Computed values

compound; symmetry; functional; wavenumber of the most intense infrared band [1/cm]; intensity of the strongest infrared line [km/mol]; total integrated IR intensity [km/mol]; max. polar LO freq. [1/cm]
B1 Na1 O5 U1; Pbcm; r2SCAN meta-GGA; 1158; 2082; 7327; 1408
RbHoS2; R-3m; r²SCAN+rVV10 and r²SCAN; 180; 1078; 1353; 298
Co1 Mg1 O4 Sn1; Imma; r²SCAN+U and HSE06; 418; 1275; 3948; 693
quadruple perovskite LaMn₃Cr₄O₁₂; -; r²SCAN+U and HSE06; 539; 12187; 17293; 722